Q: What does rev-vdW-DF2 give for the band of the O-H stretch of hydrogen-bonded OH bonded to two Hf (the 2nd highest in wavenumber of 3 such; one mode per cell) at the reacting site after the step (O)2HfCl2* + H2O → (O)2HfCl(OH)* + HCl (earlier: HfCl4 binds at O-H and loses Cl as HCl, then the grafted group loses Cl as HCl to another O-H) on hydroxyl-terminated monoclinic HfO2(-111) with 2.3 terminal and 2.3 bridged OH per nm² (cell covering 1.3 square nanometres) (remark: such values missed their lab check in r2SCAN+rVV10; the product may have lower forms)?
A: The vibrational frequency in the harmonic approximation is 2978 cm-1.

Task: estimate the r2SCAN+rVV10 result for the band of the Si-H stretch of SiH bonded to three Si (one mode per cell) at the reacting site after the step H2O(g) → OH* + H* (at the two atoms of one dimer (bare Si and bare Si)) on clean Si(001)-2×1 (2.4 nm² cell) (remark: the product may have lower forms).
Answer: vibrational frequency in the harmonic approximation 2161 cm-1, 0→1 transition wavenumber (Morse oscillator estimate) 2080 cm-1 and harmonic frequency with H replaced by D 1555 cm-1

Q: What does ωB97X-D3(BJ) give for gaseous GeHCl2⁻ (singlet, anion of: dichlorogermyl radical)?
A: The harmonic vibrational frequency of mode 1 of 6 (ascending order) is 125 cm-1, the harmonic vibrational frequency of mode 2 of 6 (ascending order) is 294 cm-1, the harmonic vibrational frequency of mode 3 of 6 (ascending order) is 320 cm-1, the harmonic vibrational frequency of mode 4 of 6 (ascending order) is 683 cm-1, the harmonic vibrational frequency of mode 5 of 6 (ascending order) is 691 cm-1 and the harmonic vibrational frequency of mode 6 of 6 (ascending order) is 1840 cm-1.

Task: estimate the rev-vdW-DF2 result for the band of the bend of OH bonded to Si (the higher in wavenumber of 2 such; one mode per cell) at the reacting site after the step O-HfCl3* + N2H4 → O-HfCl2(NHNH2)* + HCl (earlier: HfCl4 binds at O-H and loses Cl as HCl) on Q³ α-cristobalite SiO2(101) surface (4.9 SiOH nm⁻²) (cell covering 1.6 square nanometres) (remark: such values missed their lab check in r2SCAN+rVV10; the product may have lower forms).
Answer: vibrational frequency in the harmonic approximation 1077 cm-1

Q: What does r2SCAN+rVV10 give for a gain peak (mostly the O-C stretch of CH3 bonded to O) in the infrared difference spectrum (after less before, reacting groups only, field normal to the surface, 20 cm-1 line width) of the step N-H* + Hf(OMe)4 → N-Hf(OMe)3* + MeOH on β-Si3N4(0001) with 6.0 NH2/nm² and 6.0 NH/nm² (cell covering 1.5 square nanometres) (remark: such values missed their lab check in r2SCAN+rVV10; the product may have lower forms)?
A: The vibrational frequency in the harmonic approximation is 1141 cm-1.

Task: estimate the DFT-PBEsol result for the band of the rock of CH3 bonded to Si (mixed with the antisymmetric Si-C stretch of CH3 bonded to Si; the 2nd highest in wavenumber of 3 such; 2 modes per cell) at the reacting site after the step SiMe3(NMe2) → SiMe3* + NMe2* on bare α-Al2O3(0001) (1.4 nm² cell) (remark: such values missed their lab check in r2SCAN+rVV10; the product may have lower forms).
Answer: harmonic vibrational frequency (intensity-weighted average) 756 cm-1

Task: estimate the ωB97X-D3(BJ) result for gaseous BOCl (name: chlorooxoboron).
Answer: harmonic vibrational frequency of mode 1 of 4 (ascending order) 423 cm-1, harmonic vibrational frequency of mode 2 of 4 (ascending order) 425 cm-1, harmonic vibrational frequency of mode 3 of 4 (ascending order) 698 cm-1 and harmonic vibrational frequency of mode 4 of 4 (ascending order) 2045 cm-1

Task: estimate the PBEsol at r2SCAN's lattice result for the C_i–B_Si center in 4H-carborundum (4H polytype, charge -1, Cs symmetry, local vibrational mode: the highest of 3, shared by the defect's B and C).
Answer: vibrational frequency in the harmonic approximation 1277 cm-1

Q: What does rev-vdW-DF2 give for the band of the Si-H stretch of SiH2 bonded to C and Ge (2 modes per cell) at the reacting site after the step SiH3CH3(g) → SiH2CH3* + H* (at two bonded surface atoms (bare Ge and bare Ge)) on (110)-oriented germanium with hydrogen surface termination outside the reaction site (cell covering 1.4 square nanometres) (remark: the product may have lower forms)?
A: The harmonic vibrational frequency (intensity-weighted average) is 2122 cm-1.

Task: estimate the DFT-r2SCAN result for the H_i–Cu_Zn center in zinc monoxide (charge 0, Cs symmetry, local vibrational mode: the 2nd highest of 4, a bend or wag of H across its bond to O).
Answer: vibrational frequency in the harmonic approximation 802 cm-1 and ¹⁸O-labelled mode wavenumber in the harmonic approximation (label replacing one ¹⁶O at 0.99 Å from the H of the defect) 800 cm-1